DFT results

Task: estimate the r2SCAN (VASP) result for H_i at the (0001) double Shockley stacking fault (2SSF) of type (6,2) in SiC [P6$_{3}$mc] (4H, Zhdanov sequence towards the Si face, q = +1) (remark: a relaxation didn't converge).
Answer: Bader charge of H (on the lowest site near the fault's middle) 0.0 e and shortest H-C distance (on the lowest site near the fault's middle) 1.114 Å

Task: estimate the r2SCAN+rVV10 result for the etch step (*Ge)(*GeH)2GeCl + Cl2(g) → (*Ge)(*GeH)GeCl2 + *GeHCl (Cl2 breaking the Ge-Ge chain bond) on (110) surface of germanium with every outermost atom terminated by a single hydrogen atom (periodic slab with a lateral area of 1.36 nm²) (remark: not checked against measurements; a ligand bridges two atoms, which the equation doesn't show; other bonds change too).
Answer: reaction energy (from the separated reactants to the product) -0.83 eV

Q: What does DD-PBE0 on HSE06 geometries give for the point defect Ru$_{i}$ in α-Al$_{2}$O$_{3}$ [R$\bar{3}$c] (charge 0, spin 1, about S6 symmetry, nucleus: Al with 6 O at 1.84 to 1.98 Å, 3.69 Å from the atom with the most spin, mean of 6 alike) (remark: the ground state is unsure)?
A: The quadrupole coupling eQVzz/h of ²⁷Al is -5.37 MHz and the net spin on the atom (in its Voronoi cell) is 0.002 electrons.

Q: What does harmonic transition-state theory on rev-vdW-DF2 give for MoO$_{2}$I$_{2}$* → MoOI$_{2}$* + O* on Mo(321) already carrying 16.2 × 10¹⁴ B adatoms/cm² (simulation cell of 1.11 nm² in the surface plane) (remark: this method missed its lab check on clean surfaces' barriers; it may split as it lands; the saddle has no imaginary mode on a rigid slab; the surface itself rearranges; the search may have missed a lower arrangement of the layer; may be too fast, as any rise to the separated fragments isn't counted)?
A: The log10 of the forward rate constant in s⁻¹ (200 °C) is 2.7, the log10 of the forward rate constant in s⁻¹ (300 °C) is 4.4 and the log10 of the forward rate constant in s⁻¹ (400 °C) is 5.6.